## gaseous Pt(C8H5F3NO)2 (C8H5F3NO has SMILES [O-]C(=Cc1ccccn1)C(F)(F)F), from the crystal with space group P-1, 2 formula units per primitive cell
r²SCAN on an unrelaxed geometry taken from a crystal results
energy of the S = 1 state relative to the S = 0 state: 220 kJ/mol

## gaseous Ru(C10H14)(C10H8) (C10H14 has SMILES CC1=CCC2C=CCC1C2, C10H8 has SMILES c1ccc2ccccc2c1), from the crystal with space group P21/c, 4 formula units per primitive cell
r²SCAN on an unrelaxed geometry taken from a crystal results
energy of the S = 1 state relative to the S = 0 state: 225 kJ/mol